When AlMn3 [P63/mmc, no. 194] is calculated with r2SCAN meta-GGA, the shear modulus is 68 GPa and the Young's modulus is 162 GPa.